DFT results

Crystal	Space group	Method	Result
tetragonal YCo2RuC	P4/mmm, No. 123	r²SCAN	plasma frequency 2.95 eV; rms Fermi velocity 3.09 ×10⁵ m/s; resistivity times mean free path 19.5 ×10⁻¹⁶ Ω m²; lowest plasma frequency 2.71 eV; highest plasma frequency 3.06 eV; resistivity times mean free path along best axis 17.5 ×10⁻¹⁶ Ω m²
tetragonal Y2In2Al	P4/mbm, No. 127	r²SCAN	plasma frequency 3.51 eV; rms Fermi velocity 5.23 ×10⁵ m/s; resistivity times mean free path 21.9 ×10⁻¹⁶ Ω m²; lowest plasma frequency 3.32 eV; highest plasma frequency 3.60 eV; resistivity times mean free path along best axis 21.7 ×10⁻¹⁶ Ω m²
Mg8PdAu2	C2/m	r²SCAN	plasma frequency 6.07 eV; rms Fermi velocity 9.24 ×10⁵ m/s; resistivity times mean free path 13.0 ×10⁻¹⁶ Ω m²; lowest plasma frequency 5.32 eV; highest plasma frequency 6.44 eV; resistivity times mean free path along best axis 11.5 ×10⁻¹⁶ Ω m²
orthorhombic Sc2Rh	Fddd, No. 70	r²SCAN	plasma frequency 2.64 eV; rms Fermi velocity 2.74 ×10⁵ m/s; resistivity times mean free path 20.5 ×10⁻¹⁶ Ω m²; lowest plasma frequency 2.22 eV; highest plasma frequency 3.02 eV; resistivity times mean free path along best axis 16.4 ×10⁻¹⁶ Ω m²
orthorhombic Y2Cu3Si	Pmm2, No. 25	r²SCAN	plasma frequency 4.77 eV; rms Fermi velocity 5.26 ×10⁵ m/s; resistivity times mean free path 12.0 ×10⁻¹⁶ Ω m²; lowest plasma frequency 4.03 eV; highest plasma frequency 5.67 eV; resistivity times mean free path along best axis 8.59 ×10⁻¹⁶ Ω m²
cubic Hf3Ag	Pm-3n, No. 223	r²SCAN	plasma frequency 4.06 eV; rms Fermi velocity 3.74 ×10⁵ m/s; resistivity times mean free path 12.1 ×10⁻¹⁶ Ω m²
trigonal Hf2NiCu3In2	P3m1, No. 156	r²SCAN	plasma frequency 3.30 eV; rms Fermi velocity 4.47 ×10⁵ m/s; resistivity times mean free path 21.6 ×10⁻¹⁶ Ω m²; lowest plasma frequency 2.39 eV; highest plasma frequency 3.67 eV; resistivity times mean free path along best axis 18.1 ×10⁻¹⁶ Ω m²
monoclinic SrPt2Sn2	C2/m, No. 12	r²SCAN	plasma frequency 4.47 eV; rms Fermi velocity 7.54 ×10⁵ m/s; resistivity times mean free path 19.5 ×10⁻¹⁶ Ω m²; lowest plasma frequency 4.24 eV; highest plasma frequency 4.73 eV; resistivity times mean free path along best axis 18.5 ×10⁻¹⁶ Ω m²